First-principles data

Cl-substituted anatase TiO₂(101), with 3.4 O/nm² of the initially bare surface replaced by 2 Cl per O, 1.16 nm² supercell
functional: r2SCAN+rVV10
mean Bader charge before modification of surface Ti bonded to 1 Cl of the added atoms: 2.32 e
avg. Bader partial charge, surface Ti carrying 1 added Cl, after modification: 2.30 e
initial mean bond distance to back-bonded O neighbors, intact bonds, for surface Ti that takes up 1 added Cl: 1.963 angstrom
mean bond distance from surface Ti carrying 1 added Cl to its back-bonded O neighbors, intact bonds, after modification: 1.938 angstrom

m-HfO₂(-111), initially bare, θ(HF) = 10.7 nm⁻², 1.31 nm² supercell
functional: r2SCAN+rVV10
remark: a rebuilt layer, which a real surface needn't reach
mean Bader charge on the unmodified surface, lifted Hf bonded to 6 added F: 2.69 e
mean Bader charge after the modification, lifted surface Hf bonded to 6 F of the added atoms: 2.88 e

bare buckled-dimer Si(100), p(2×2) cell, following chlorine adsorption to 10.2 × 10¹⁴ cm⁻², 1.18 nm² supercell
functional: r2SCAN+rVV10
remark: a rebuilt layer, which a real surface needn't reach
mean Bader charge before modification of surface Si bonded to 1 Cl of the added atoms: -0.05 e
avg. Bader partial charge, surface Si carrying 1 added Cl, after modification: 0.69 e
average backbond length to Si before the modification for surface Si bound to 1 of the added Cl (intact backbonds only): 2.358 angstrom
mean Si–Si back-bond length after modification, intact back bonds of surface Si bonded to 1 added Cl: 2.373 angstrom

Si0.5Ge0.5(100), with OH on each dimer's Si and H on its Ge, on alternate sides of the row, after replacing 0.8 OH per nm² by F, 1.23 nm² supercell
functional: r2SCAN+rVV10
remark: one random arrangement of the alloy
mean Bader charge before modification of surface Si bonded to 1 F of the added atoms: 1.08 e
avg. Bader partial charge, surface Si carrying 1 added F, after modification: 1.00 e
initial average length of the back bonds to germanium and silicon left intact by the modification, for surface silicon that binds 1 of the introduced fluorine atoms: 2.408 angstrom
average length of intact back bonds to Ge and Si after modification, for surface Si bonded to 1 added F: 2.403 angstrom

originally bare rutile-type SnO₂(110) slab with 7.0 O nm⁻² removed and 2 Cl added in place of each, 1.29 nm² supercell
functional: r2SCAN+rVV10
remark: a rebuilt layer, which a real surface needn't reach; sensitive to the slab's thickness
mean Bader charge before modification of surface Sn bonded to 2 Cl of the added atoms: 2.55 e
avg. Bader partial charge, surface Sn carrying 2 added Cl, after modification: 2.48 e
initial mean bond distance to back-bonded O neighbors, intact bonds, for surface Sn that takes up 2 added Cl: 2.084 angstrom
mean bond distance from surface Sn carrying 2 added Cl to its back-bonded O neighbors, intact bonds, after modification: 2.045 angstrom

nickel (100) surface, bare before adsorption, with 4.2 × 10¹⁴ H atoms/cm² adsorbed, 0.96 nm² supercell
functional: r2SCAN+rVV10
remark: a rebuilt layer, which a real surface needn't reach
mean Bader charge before modification of surface Ni bonded to 1 H of the added atoms: -0.01 e
avg. Bader partial charge, surface Ni carrying 1 added H, after modification: 0.06 e
average backbond length to Ni before the modification for surface Ni bound to 1 of the added H (intact backbonds only): 2.428 angstrom
mean Ni–Ni back-bond length after modification, intact back bonds of surface Ni bonded to 1 added H: 2.489 angstrom

Ir(111), with a quarter layer of O in fcc hollows (2×2), after adsorbing 3.9 Cl per nm², 1.02 nm² supercell
functional: r2SCAN+rVV10
mean Bader charge before modification of surface Ir bonded to 1 Cl of the added atoms: -0.06 e
avg. Bader partial charge, surface Ir carrying 1 added Cl, after modification: 0.16 e
average backbond length to Ir before the modification for surface Ir bound to 1 of the added Cl (intact backbonds only): 2.702 angstrom
mean Ir–Ir back-bond length after modification, intact back bonds of surface Ir bonded to 1 added Cl: 2.717 angstrom

AlN(10-10), with one OH on each top Al and one H on each top N, after adsorbing 8.6 HCl per nm², 0.93 nm² supercell
functional: r2SCAN+rVV10
remark: a rebuilt layer, which a real surface needn't reach; the starting surface has a lower form
mean Bader charge on the unmodified surface, lifted N bonded to 2 added H: -2.09 e
mean Bader charge after the modification, lifted surface N bonded to 2 H of the added atoms: -1.12 e

a rearranged form of amorphous Ta2O5 with OH, after adsorbing 0.8 HF per nm², 1.27 nm² cell
functional: r2SCAN+rVV10
remark: one patch of a glass that a learned potential made
mean Bader charge before modification of surface O bonded to 1 H of the added atoms: -1.17 e
avg. Bader partial charge, surface O carrying 1 added H, after modification: -1.25 e
initial mean bond distance to back-bonded Ta neighbors, intact bonds, for surface O that takes up 1 added H: 1.948 angstrom
mean bond distance from surface O carrying 1 added H to its back-bonded Ta neighbors, intact bonds, after modification: 2.100 angstrom

reconstructed clean β-Si₃N₄(0001) surface after replacement of 5.3 N atoms per nm² with 3 F each, 1.50 nm² supercell
functional: r2SCAN+rVV10
remark: a rebuilt layer, which a real surface needn't reach
mean Bader charge on the unmodified surface, lifted Si bonded to 3 added F: 3.07 e
mean Bader charge after the modification, lifted surface Si bonded to 3 F of the added atoms: 3.35 e
average length of the intact Si–N back bonds before surface modification (lifted surface Si bonded to 3 added F): 1.703 angstrom
average post-modification Si–N bond distance over the unbroken backbonds of lifted surface Si coordinated to 3 added F: 1.738 angstrom

bare NiAl(110) following bromine adsorption, 13.0 × 10¹⁴ cm⁻² Br added, 0.92 nm² supercell
functional: r2SCAN+rVV10
remark: a rebuilt layer, which a real surface needn't reach
mean Bader charge before modification of surface Ni bonded to 1 Br of the added atoms: -1.81 e
avg. Bader partial charge, surface Ni carrying 1 added Br, after modification: -1.30 e
initial mean bond distance to back-bonded Al neighbors, intact bonds, for surface Ni that takes up 1 added Br: 2.441 angstrom
mean bond distance from surface Ni carrying 1 added Br to its back-bonded Al neighbors, intact bonds, after modification: 2.431 angstrom

originally adsorbate-free (111) facet of bixbyite In₂O₃ after an uptake of 3.4 HCl per nm², 1.78 nm² supercell
functional: r2SCAN+rVV10
mean Bader charge before modification of surface O bonded to 1 H of the added atoms: -1.25 e
avg. Bader partial charge, surface O carrying 1 added H, after modification: -1.27 e
initial mean bond distance to back-bonded In neighbors, intact bonds, for surface O that takes up 1 added H: 2.139 angstrom
mean bond distance from surface O carrying 1 added H to its back-bonded In neighbors, intact bonds, after modification: 2.272 angstrom

silver (100) surface, bare before adsorption, with 9.0 × 10¹⁴ Cl atoms/cm² adsorbed, 1.33 nm² supercell
functional: r2SCAN+rVV10
remark: a rebuilt layer, which a real surface needn't reach
mean Bader charge before modification of surface Ag bonded to 2 Cl of the added atoms: -0.02 e
avg. Bader partial charge, surface Ag carrying 2 added Cl, after modification: 0.25 e
average backbond length to Ag before the modification for surface Ag bound to 2 of the added Cl (intact backbonds only): 2.872 angstrom
mean Ag–Ag back-bond length after modification, intact back bonds of surface Ag bonded to 2 added Cl: 2.876 angstrom

m-ZrO₂(-111), initially bare, θ(HBr) = 10.5 nm⁻², 1.33 nm² supercell
functional: r2SCAN+rVV10
remark: a rebuilt layer, which a real surface needn't reach
mean Bader charge on the unmodified surface, lifted O bonded to 2 added H: -1.33 e
mean Bader charge after the modification, lifted surface O bonded to 2 H of the added atoms: -1.25 e
average length of the intact O–Zr back bonds before surface modification (lifted surface O bonded to 2 added H): 2.059 angstrom
average post-modification O–Zr bond distance over the unbroken backbonds of lifted surface O coordinated to 2 added H: 2.209 angstrom

copper (100) surface, bare before adsorption, with 1.0 × 10¹⁴ Cl atoms/cm² adsorbed, 1.01 nm² supercell
functional: r2SCAN+rVV10
mean Bader charge before modification of surface Cu bonded to 1 Cl of the added atoms: -0.02 e
avg. Bader partial charge, surface Cu carrying 1 added Cl, after modification: 0.13 e
average backbond length to Cu before the modification for surface Cu bound to 1 of the added Cl (intact backbonds only): 2.499 angstrom
mean Cu–Cu back-bond length after modification, intact back bonds of surface Cu bonded to 1 added Cl: 2.526 angstrom

MgO(111) pre-hydroxylated to 13.1 bridging OH/nm², with 9.8 OH/nm² subsequently displaced by Cl, 0.92 nm² supercell
functional: r2SCAN+rVV10
remark: a rebuilt layer, which a real surface needn't reach; this coverage is unstable against its neighbours, or a lower structure was missed
mean Bader charge on the unmodified surface, lifted Mg bonded to 5 added Cl: 1.75 e
mean Bader charge after the modification, lifted surface Mg bonded to 5 Cl of the added atoms: 1.73 e

4H-SiC(0001), with one H on each top Si atom, after adsorbing 1.0 HF per nm², 0.98 nm² supercell
functional: r2SCAN+rVV10
remark: a rebuilt layer, which a real surface needn't reach; on the hexagonally stacked one of this polytype's two terraces
mean Bader charge before modification of surface Si bonded to 1 F of the added atoms: 2.87 e
avg. Bader partial charge, surface Si carrying 1 added F, after modification: 3.04 e
initial mean bond distance to back-bonded C neighbors, intact bonds, for surface Si that takes up 1 added F: 1.879 angstrom
mean bond distance from surface Si carrying 1 added F to its back-bonded C neighbors, intact bonds, after modification: 1.863 angstrom

a rearranged form of hydroxylated hexagonal La2O3(0001), with OH, after adsorbing 6.7 HF per nm², 1.20 nm² cell
functional: r2SCAN+rVV10
remark: a rebuilt layer, which a real surface needn't reach
mean Bader charge on the unmodified surface, lifted O bonded to 1 added H: -1.31 e
mean Bader charge after the modification, lifted surface O bonded to 1 H of the added atoms: -1.25 e
average length of the intact O–La back bonds before surface modification (lifted surface O bonded to 1 added H): 2.483 angstrom
average post-modification O–La bond distance over the unbroken backbonds of lifted surface O coordinated to 1 added H: 2.550 angstrom

initially bare α-Al₂O₃(0001) slab carrying 5.1 adsorbed HF per nm², 1.37 nm² supercell
functional: r2SCAN+rVV10
remark: a rebuilt layer, which a real surface needn't reach
mean Bader charge on the unmodified surface, lifted O bonded to 1 added H: -1.71 e
mean Bader charge after the modification, lifted surface O bonded to 1 H of the added atoms: -1.48 e
average length of the intact O–Al back bonds before surface modification (lifted surface O bonded to 1 added H): 1.687 angstrom
average post-modification O–Al bond distance over the unbroken backbonds of lifted surface O coordinated to 1 added H: 1.789 angstrom

bare RuAl(110) following chlorine adsorption, 12.0 × 10¹⁴ cm⁻² Cl added, 1.00 nm² supercell
functional: r2SCAN+rVV10
remark: a rebuilt layer, which a real surface needn't reach; r2SCAN+rVV10's magnetism here may be an artefact
mean Bader charge before modification of surface Al bonded to 1 Cl of the added atoms: 1.72 e
avg. Bader partial charge, surface Al carrying 1 added Cl, after modification: 2.11 e
initial mean bond distance to back-bonded Ru neighbors, intact bonds, for surface Al that takes up 1 added Cl: 2.573 angstrom
mean bond distance from surface Al carrying 1 added Cl to its back-bonded Ru neighbors, intact bonds, after modification: 2.558 angstrom

initially bare Ru(0001), after adsorbing 5.3 F per nm², 0.76 nm² cell
functional: r2SCAN+rVV10
mean Bader charge before modification of surface Ru bonded to 1 F of the added atoms: -0.06 e
avg. Bader partial charge, surface Ru carrying 1 added F, after modification: 0.18 e
average backbond length to Ru before the modification for surface Ru bound to 1 of the added F (intact backbonds only): 2.656 angstrom
mean Ru–Ru back-bond length after modification, intact back bonds of surface Ru bonded to 1 added F: 2.654 angstrom

bare InP(110) following hydrogen adsorption, 4.1 × 10¹⁴ cm⁻² H added, 1.47 nm² supercell
functional: r2SCAN+rVV10
mean Bader charge before modification of surface P bonded to 1 H of the added atoms: -0.82 e
avg. Bader partial charge, surface P carrying 1 added H, after modification: -0.17 e
initial mean bond distance to back-bonded In neighbors, intact bonds, for surface P that takes up 1 added H: 2.528 angstrom
mean bond distance from surface P carrying 1 added H to its back-bonded In neighbors, intact bonds, after modification: 2.565 angstrom

tungsten (110) surface, bare before adsorption, with 3.5 × 10¹⁴ F atoms/cm² adsorbed, 0.85 nm² supercell
functional: r2SCAN+rVV10
mean Bader charge before modification of surface W bonded to 1 F of the added atoms: -0.07 e
avg. Bader partial charge, surface W carrying 1 added F, after modification: 0.25 e
average backbond length to W before the modification for surface W bound to 1 of the added F (intact backbonds only): 2.717 angstrom
mean W–W back-bond length after modification, intact back bonds of surface W bonded to 1 added F: 2.740 angstrom

aluminum (100) surface, bare before adsorption, with 9.4 × 10¹⁴ F atoms/cm² adsorbed, 1.27 nm² supercell
functional: r2SCAN+rVV10
remark: a rebuilt layer, which a real surface needn't reach
mean Bader charge on the unmodified surface, lifted Al bonded to 5 added F: 0.00 e
mean Bader charge after the modification, lifted surface Al bonded to 5 F of the added atoms: 2.64 e
pre-modification mean bond distance of intact back bonds to Al for lifted surface Al coordinated by 5 added F: 2.821 angstrom
mean interatomic distance r(Al–Al) in the intact back bonds once the surface is modified, for a lifted surface Al with 5 added F attached: 2.872 angstrom